1. hexagonal Ba2Mn2Sb2O [P6_3/mmc, hexagonal]: r2SCAN+rVV10 shear modulus 30.3 GPa, E-modulus 75.5 GPa, Poisson ratio (ν) 0.24, calculated density 5.64 g/cc, B 48.9 GPa, universal anisotropy index A^U 0.20
2. triclinic AgHg2I5 [P1, triclinic]: r2SCAN+rVV10 EFG tensor eigenvalue V_zz for Ag 9.09 ×10²¹ V/m², η_Q(Ag) 0.36